DFT results

| Crystal | Space group | Theory | Result |
|---|---|---|---|
| Nb3Li2O3 | R-3m | DFT (r2SCAN) | crystal density 6.30 g/cm3; energy relative to competing phases 163 meV per atom; cohesive energy 5.70 eV atom⁻¹; total density of states (TDOS) at EF 0.30 per eV per atom |
| MnBa2F7 | I4cm | r²SCAN+U | maximum local magnetic moment 3.26 μB; net magnetization 0.00 T; energy change from FM to the most stable non-FM ordering -43 meV per magnetic atom |